Ru(0001)-(2×2) with 0.25 ML of O in hcp sites, surface Ru atom (bonded to 9 Ru, and to Cl of the adsorbate; 1.2 Å below the adsorbate-free surface's top heavy atom) beside intact adsorbed MoOCl4, surface concentration Γ = 0.99 nm⁻² by r²SCAN on r²SCAN+rVV10 geometries (remark: at best metastable, as a reacted form is lower) => ground-state QTAIM charge of Ru 0.13 e, final-state partial charge on Ru from Bader analysis, including the charge of the core hole -0.17 e
clean RuAl(110), surface Ru atom (bonded to H, 6 Al and 4 Ru; 0.1 Å above the adsorbate-free surface's top heavy atom) beside intact adsorbed SiH3(NEt2), surface concentration Γ = 1.00 nm⁻² by r²SCAN on r²SCAN+rVV10 geometries (remark: at best metastable, as a reacted form is lower) => ground-state QTAIM charge of Ru -1.73 e, final-state partial charge on Ru from Bader analysis, including the charge of the core hole -1.56 e